Calculated properties

1. ScZrGe2As2 (P4mm): DFT-HSE06 volume per atom 19 A^3/atom